At the BEEF-vdW on rev-vdW-DF2 geometries level, an ordered monolayer of the amine C6H7N (R-NH2 → RNH2*, R = phenyl) on pristine Al(111) (4.15 molecules per square nanometre, with 2 in the computational cell) (remark: not checked against measurements) shows a bare-substrate work function of 4.27 eV.

According to optB88-vdW on rev-vdW-DF2 geometries, an ordered monolayer of the sulfonic acid C4H10O3S (R-SO3H → RSO3* + ½ H2, R = butyl) on pristine Ni(111) (4.81 molecules per square nanometre, with 1 in the computational cell) (remark: not checked against measurements; noisy by about 0.05 eV) has a bare-substrate work function of 5.38 eV.

According to r2SCAN+rVV10 on rev-vdW-DF2 geometries, an ordered monolayer of the thiol C6H6S (R-SH → RS* + ½ H2, R = phenyl) on pristine Rh(111) (4.02 molecules per square nanometre, with 2 in the computational cell) (remark: not checked against measurements) has a bare-substrate work function of 5.25 eV.

According to BEEF-vdW on rev-vdW-DF2 geometries, an ordered monolayer of the carboxylic acid C9H18O2 (R-COOH → RCOO* + ½ H2, R = octyl) on bare Ti(0001) (5.39 molecules per nm², 2 per cell) (remark: not checked against measurements; r2SCAN+rVV10's magnetism here may be an artefact) has a bare-substrate work function of 4.53 eV.

At the BEEF-vdW on rev-vdW-DF2 geometries level, an ordered monolayer of the phosphonic acid C10H6F17O3P (R-PO(OH)2 → RPO3H* + ½ H2, R = 1H,1H,2H,2H-perfluorodecyl) on pristine Cu(110) (3.72 molecules per square nanometre, with 2 in the computational cell) (remark: not checked against measurements) shows a bare-substrate work function of 4.65 eV.

At the optB88-vdW on rev-vdW-DF2 geometries level, an ordered monolayer of the thiol C8H18S (R-SH → RS* + ½ H2, R = octyl) on pristine Re(0001) (4.36 molecules per square nanometre, with 2 in the computational cell) (remark: not checked against measurements; noisy by about 0.05 eV) shows a bare-substrate work function of 5.26 eV.

According to r2SCAN+rVV10 on rev-vdW-DF2 geometries, an ordered monolayer of the carboxylic acid C8H8O2 (R-COOH → RCOO* + ½ H2, R = benzyl) on pristine Mo(110) (3.58 molecules per square nanometre, with 1 in the computational cell) (remark: not checked against measurements) has a bare-substrate work function of 4.76 eV.

At the optB88-vdW on rev-vdW-DF2 geometries level, an ordered monolayer of the amine C12H27N (R-NH2 → RNH2*, R = dodecyl) on clean RuO2(110) (2.55 molecules per square nanometre, with 1 in the computational cell) (remark: not checked against measurements; r2SCAN+rVV10's magnetism here may be an artefact; noisy by about 0.05 eV) shows a bare-substrate work function of 5.75 eV.

According to BEEF-vdW on rev-vdW-DF2 geometries, an ordered monolayer of the phosphonic acid C4H11O3P (R-PO(OH)2 → RPO3* + H2, R = butyl) on clean RuAl(110) (3.19 molecules per square nanometre, with 2 in the computational cell) (remark: not checked against measurements; r2SCAN+rVV10's magnetism here may be an artefact) has a bare-substrate work function of 4.91 eV.

At the optB88-vdW on rev-vdW-DF2 geometries level, an ordered monolayer of the carboxylic acid C5H10O2 (R-COOH → RCOO* + ½ H2, R = butyl) on clean ZrN(100) (3.82 molecules per square nanometre, with 2 in the computational cell) (remark: not checked against measurements; noisy by about 0.05 eV) shows a bare-substrate work function of 2.70 eV.

According to rev-vdW-DF2, an ordered monolayer of the thiol C12H23F3S (R-SH → RS* + ½ H2, R = 12,12,12-trifluorododecyl) on pristine Ag(111) (3.47 molecules per square nanometre, with 1 in the computational cell) (remark: not checked against measurements) has a bare-substrate work function of 4.81 eV.

According to BEEF-vdW on rev-vdW-DF2 geometries, an ordered monolayer of the sulfonic acid C6H6O3S (R-SO3H → RSO3* + ½ H2, R = phenyl) on bare Pt(111) (4.28 molecules per nm², 2 per cell) (remark: not checked against measurements) has a bare-substrate work function of 5.92 eV.

At the optB88-vdW on rev-vdW-DF2 geometries level, an ordered monolayer of the thiol C6H5F9S (R-SH → RS* + ½ H2, R = 1H,1H,2H,2H-perfluorohexyl) on pristine Ir(111) (3.14 molecules per square nanometre, with 2 in the computational cell) (remark: not checked against measurements; noisy by about 0.05 eV) shows a bare-substrate work function of 5.78 eV.

According to optB88-vdW on rev-vdW-DF2 geometries, an ordered monolayer of C6H6O (R-OH → RO* + ½ H2, R = phenyl) on clean TiN(100) (3.2 molecules per square nanometre, with 2 in the computational cell) (remark: not checked against measurements; noisy by about 0.05 eV) has a bare-substrate work function of 3.19 eV.

At the r2SCAN+rVV10 on rev-vdW-DF2 geometries level, an ordered monolayer of the thiol C7H8S (R-SH → RS* + ½ H2, R = benzyl) on pristine Ta(110) (3.72 molecules per square nanometre, with 2 in the computational cell) (remark: not checked against measurements) shows a bare-substrate work function of 5.01 eV.

At the BEEF-vdW on rev-vdW-DF2 geometries level, an ordered monolayer of the phosphonic acid C8H19O3P (R-PO(OH)2 → RPO3H* + ½ H2, R = octyl) on bare θ-TaN(0001), ending in Ta (4.48 molecules per nm², 1 per cell) (remark: not checked against measurements) shows a bare-substrate work function of 5.26 eV.